{"compound": "CsCdAlP2", "space_group": "C2/m", "method": "DFT (r2SCAN)", "heat of formation [eV per atom]": -0.50}
{"compound": "Pd2CuGa intermetallic", "space_group": "P4/mmm", "system": "(001) biaxial strain, ε = +0.8%", "method": "DFT (r2SCAN)", "lattice parameter a [Å]": 4.015, "c [Å]": 3.428, "mass density [g/cm³]": 10.40, "average nearest-neighbor distance [Å]": 2.640, "shortest center-to-vertex distance in the Pd coordination polyhedron [Å]": 2.640, "largest Pd–ligand distance in the first coordination shell [Å]": 2.839}
{"compound": "PtPd2Cu9 intermetallic", "space_group": "I4/mmm", "system": "I4/mmm chemical order, 67% hetero-pairs", "method": "MACE-MPA-0 (machine-learned potential)", "modulus of rigidity (Hill average) [GPa]": 57.40, "Hill-averaged Young's modulus [GPa]": 152.3, "frequency of the highest optical mode at Γ in the computed cell [cm⁻¹]": 235.5, "ΔE vs. P4/mmm order [meV per atom]": -2.539, "Voigt-Reuss-Hill Poisson ratio ν_VRH": 0.327, "polycrystalline longitudinal sound velocity [km s⁻¹]": 4.613}
{"compound": "platinum germanide Pt5Ge", "space_group": "C2/m", "method": "MACE-MPA-0 (machine-learned potential)", "lowest optical-branch frequency at the BZ center (negative for an imaginary mode) [cm⁻¹]": 47.11}
{"compound": "tantalum sulfide Ta2S5", "space_group": "Cmmm", "method": "DFT (r2SCAN)", "mass density [g/cm³]": 5.036, "average nearest-neighbor distance [Å]": 2.382, "lattice parameter a [Å]": 4.884, "lattice parameter b [Å]": 14.87, "c [Å]": 4.741, "mean first-shell distance ⟨R⟩ for the S site [Å]": 2.421}
{"compound": "AuAl intermetallic", "space_group": "Cmcm", "method": "SG4", "density of states N(E) averaged over approximately EF ± 0.2 eV [states/eV per atom]": 0.254, "Fermi-surface average of vF [10⁵ m/s]": 11.13}
{"compound": "ruthenium oxide RuO4", "space_group": "C2/c", "system": "(001) biaxial strain, ε = +1%", "method": "r2SCAN+D3(BJ)", "largest O–ligand distance in the first coordination shell [Å]": 1.689, "strain component in the direction normal to (001) [%]": -0.487}
{"compound": "Al2In2AsSb3", "space_group": "Fmm2", "method": "PBEsol+D3(BJ)", "remark": "doubtful: it includes the strain energy of another functional's geometry", "heat of formation [eV per atom]": -0.05}
{"compound": "gold copper sulfide Au3CuS2", "space_group": "I41/amd", "method": "hybrid DFT (HSE06)", "remark": "doubtful: it includes the strain energy of another functional's geometry", "heat of formation [eV per atom]": -0.07}
{"compound": "LiAu2 intermetallic", "space_group": "Fd-3m", "system": "cell parameters taken from LiPt2", "method": "DFT (LDA)", "density of states N(E) averaged over approximately EF ± 0.2 eV [states/eV per atom]": 0.236}
{"compound": "Fe2Co2Pd3", "space_group": "R3m", "system": "+2.4% biaxial strain in the (0001) plane, other dimensions held", "method": "hybrid DFT (HSE06)", "magnetic moment [Bohr magnetons per atom]": 1.65}
{"compound": "Cd4Zn2S3Te3", "space_group": "Cm", "system": "+1% biaxial strain in the (001) plane", "method": "Stillinger-Weber (force field)", "atomic volume [Å3/atom]": 27.4}